Computed values

PtAl$_2$ [#225], fluorite-type structure, in tension along [110], other stresses relaxed by r2SCAN => small-strain Young's modulus 124 GPa
Mo [#229], in tension along [100], other stresses relaxed by r2SCAN => small-strain Young's modulus 406 GPa
SiC [P63mc], 4H polytype, in tension along [2-1-10], other stresses relaxed by r2SCAN => small-strain Young's modulus 503 GPa
W [#229], in tension along [110], other stresses relaxed by r2SCAN => small-strain Young's modulus 417 GPa
ZnO [P63mc], wurtzite structure, in tension along [10-10], other stresses relaxed by r2SCAN => small-strain Young's modulus 121 GPa
Ta [Im-3m], in compression along [111], other stresses relaxed by r2SCAN => small-strain Young's modulus 196 GPa
Si [#227], in compression along [111], other stresses relaxed by r2SCAN => small-strain Young's modulus 193 GPa
Ru [#194], in compression along [10-10], other stresses relaxed by r2SCAN => small-strain Young's modulus 511 GPa
AlAs [#216], in tension along [110], other stresses relaxed by r2SCAN => small-strain Young's modulus 118 GPa
GaN [#186], wurtzite structure, in compression along [0001], other stresses relaxed by r2SCAN => small-strain Young's modulus 360 GPa
Cu [#225], in tension along [210], other stresses relaxed by r2SCAN => small-strain Young's modulus 119 GPa
LiTaO$_3$ [#161], LiNbO3-type structure, in tension along [0001], other stresses relaxed by r2SCAN => small-strain Young's modulus 239 GPa
SiO$_2$ [#152], α-quartz structure, in tension along [0001], other stresses relaxed by r2SCAN => small-strain Young's modulus 104 GPa
Ti [P63/mmc], in tension along [0001], other stresses relaxed by r2SCAN (remark: in r2SCAN the structure is unstable, or nearly so, even before it's strained) => small-strain Young's modulus 157 GPa
Nb [#229], in tension along [100], other stresses relaxed by r2SCAN => small-strain Young's modulus 162 GPa
NiSi [Pnma], MnP-type structure, axes b < a < c, in tension along [100], other stresses relaxed by r2SCAN => small-strain Young's modulus 183 GPa